We ran HSE on Ag replacing Zn (Ag_Zn) in inverse spinel zinc orthostannate [P4122] (substitutional site 4a, coordination number 6 with O ligands, mean bond length at the site 2.13 Å) (remark: this charge state isn't settled) and found that its distance from the Ag atom to its nearest neighbour, O (charge +2) is 2.01 Å, its displacement of the Ag atom from the lattice site (charge +2) is 0.10 Å, its distance from the Ag atom to its nearest neighbour, O (charge +1) is 2.14 Å, its displacement of the Ag atom from the lattice site (charge +1) is 0.08 Å, its distance from the Ag atom to its nearest neighbour, O (charge 0) is 2.14 Å and its displacement of the Ag atom from the lattice site (charge 0) is 0.04 Å. We ran r²SCAN on an Ag interstitial (Ag_i) in zircon-type hafnium silicate (remark: this charge state isn't settled) and found that its distance from the Ag atom to its nearest neighbour, O (charge -3) is 2.16 Å and its distance from the Ag atom to its nearest neighbour, O (charge -4) is 2.12 Å.